Simulation summary

We ran rSCAN on ZrTi2MoGe2 (P4mm, no. 99) and found that its density of states within about 0.2 eV of the Fermi level is 0.606 states/eV per atom.